{"compound": "Ga2CS", "space_group": "P-4m2", "method": "DFT-PBEsol", "elastic constant C33 [GPa]": 185.5, "elastic constant C44 [GPa]": 75.55, "longitudinal sound velocity vl (polycrystalline) [km s⁻¹]": 6.426, "vt (polycrystal) [km s⁻¹]": 3.687, "θD^el [K]": 487.6}
{"compound": "ordered Zr0.5Ti0.5As", "space_group": "P63mc", "method": "DFT-PBEsol", "elastic constant C33 [GPa]": 215.7, "elastic constant C44 [GPa]": 123.3, "Poisson's ratio (Voigt–Reuss–Hill average)": 0.260, "longitudinal sound velocity vl (polycrystalline) [km s⁻¹]": 5.896, "vt (polycrystal) [km s⁻¹]": 3.356, "θD^el [K]": 421.4}
{"compound": "Ni2Nb3", "space_group": "I4/mmm", "method": "DFT-PBEsol", "elastic constant C33 [GPa]": 294.0, "elastic constant C44 [GPa]": 63.97, "direction-averaged Drude plasma frequency [eV]": 4.933, "basal-plane Drude plasma energy ħω_p [eV]": 5.475, "c-axis Drude plasma frequency [eV]": 3.610, "product of resistivity and electron mean free path, averaged over directions [10⁻¹⁶ Ω m²]": 8.857}
{"compound": "Sc4C2SSe", "space_group": "P-6m2", "method": "DFT-PBEsol", "elastic constant C33 [GPa]": 264.2, "elastic constant C44 [GPa]": 96.52, "Poisson's ratio (Voigt–Reuss–Hill average)": 0.212, "longitudinal sound velocity vl (polycrystalline) [km s⁻¹]": 7.705, "vt (polycrystal) [km s⁻¹]": 4.655, "θD^el [K]": 616.5}
{"compound": "Fe2BaSbAs", "space_group": "I4mm", "method": "DFT-PBEsol", "elastic constant C33 [GPa]": 73.99, "elastic constant C44 [GPa]": 47.68, "Poisson's ratio (Voigt–Reuss–Hill average)": 0.291, "longitudinal sound velocity vl (polycrystalline) [km s⁻¹]": 4.116, "vt (polycrystal) [km s⁻¹]": 2.235, "θD^el [K]": 271.0}
{"compound": "Zr3S2Se2Te2", "space_group": "P3m1", "method": "rVV10", "elastic constant C33 [GPa]": 42.18, "elastic constant C44 [GPa]": 10.29, "Poisson's ratio (Voigt–Reuss–Hill average)": 0.253}
{"compound": "LaRb3Cl6", "space_group": "R-3", "method": "DFT-PBEsol", "elastic constant C33 [GPa]": 15.15, "elastic constant C44 [GPa]": 5.55, "Poisson's ratio (Voigt–Reuss–Hill average)": 0.338, "longitudinal sound velocity vl (polycrystalline) [km s⁻¹]": 2.734, "vt (polycrystal) [km s⁻¹]": 1.353, "θD^el [K]": 135.4}
{"compound": "In5AuLa", "space_group": "P4/mmm", "method": "DFT-HSE06", "elastic constant C33 [GPa]": 104.9, "elastic constant C44 [GPa]": 20.06, "Poisson's ratio (Voigt–Reuss–Hill average)": 0.306, "longitudinal sound velocity vl (polycrystalline) [km s⁻¹]": 3.364, "vt (polycrystal) [km s⁻¹]": 1.777, "θD^el [K]": 200.7}
{"compound": "WTi3CN3", "space_group": "P4/mmm", "method": "DFT-PBEsol", "elastic constant C33 [GPa]": 719.6, "elastic constant C44 [GPa]": 169.5, "Poisson's ratio (Voigt–Reuss–Hill average)": 0.245, "longitudinal sound velocity vl (polycrystalline) [km s⁻¹]": 8.418, "vt (polycrystal) [km s⁻¹]": 4.891, "θD^el [K]": 761.6}
{"compound": "PbFrF3", "space_group": "R3c", "method": "DFT-PBEsol", "elastic constant C33 [GPa]": 41.12, "elastic constant C44 [GPa]": 14.79, "Poisson's ratio (Voigt–Reuss–Hill average)": 0.371, "longitudinal sound velocity vl (polycrystalline) [km s⁻¹]": 2.689, "vt (polycrystal) [km s⁻¹]": 1.217, "θD^el [K]": 145.1}
{"compound": "Sr2AuO4", "space_group": "I4/mmm", "method": "DFT (LDA)", "elastic constant C33 [GPa]": 297.8, "elastic constant C44 [GPa]": 51.32, "Poisson's ratio (Voigt–Reuss–Hill average)": 0.302, "longitudinal sound velocity vl (polycrystalline) [km s⁻¹]": 5.518, "vt (polycrystal) [km s⁻¹]": 2.940, "θD^el [K]": 403.1}
{"compound": "Sc2SeTe2", "space_group": "R-3m", "method": "optPBE-vdW", "elastic constant C33 [GPa]": 34.91, "elastic constant C44 [GPa]": 10.36, "Poisson's ratio (Voigt–Reuss–Hill average)": 0.228}
{"compound": "ScLuSi", "space_group": "I4/mmm", "method": "DFT-PBEsol", "elastic constant C33 [GPa]": 207.6, "elastic constant C44 [GPa]": 48.33, "Poisson's ratio (Voigt–Reuss–Hill average)": 0.234, "longitudinal sound velocity vl (polycrystalline) [km s⁻¹]": 4.803, "vt (polycrystal) [km s⁻¹]": 2.831, "θD^el [K]": 338.5}
{"compound": "ordered Sn0.5Ge0.2Si0.3", "space_group": "R3m", "method": "DFT-r2SCAN", "elastic constant C33 [GPa]": 120.2, "elastic constant C44 [GPa]": 31.54, "Poisson's ratio (Voigt–Reuss–Hill average)": 0.265, "HV (empirical estimate) [GPa]": 4.662, "longitudinal sound velocity vl (polycrystalline) [km s⁻¹]": 4.445, "vt (polycrystal) [km s⁻¹]": 2.512}
{"compound": "Al3CuNi4", "space_group": "P4/mmm", "method": "DFT-PBEsol", "elastic constant C33 [GPa]": 208.9, "elastic constant C44 [GPa]": 132.2, "Poisson's ratio (Voigt–Reuss–Hill average)": 0.332}
{"compound": "Nb2MgB6", "space_group": "P6/mmm", "method": "DFT-HSE06", "elastic constant C33 [GPa]": 486.1, "elastic constant C44 [GPa]": 243.9, "Poisson's ratio (Voigt–Reuss–Hill average)": 0.137, "longitudinal sound velocity vl (polycrystalline) [km s⁻¹]": 10.30, "vt (polycrystal) [km s⁻¹]": 6.679, "θD^el [K]": 1046}